Simulation summary

Formula  Space group  Case  Theory  Surface energy σ [J/m²]
Cr1 F48 Se7  R-3  (2-1-13) facet, NSP calculation  r²SCAN+rVV10  0.12